Computed values

With HISS, we obtain for a Si dangling bond (backed by two O and one Si) near the interface of SiO2 on Si0.75Ge0.25(110) strained to Si (1.4 Å into the amorphous SiO2 from interface 1, total charge 0, reaction: Si• + H2S → Si-SH + H) (remark: one path at one site in one model; the bonds that change differ from those named; the released atom ends up bonded, not free; an end point may not be fully relaxed; not checked against measurements) a relative energy of the final state (zero: separated neutral dangling bond and H₂S gas molecule) of -0.66 eV.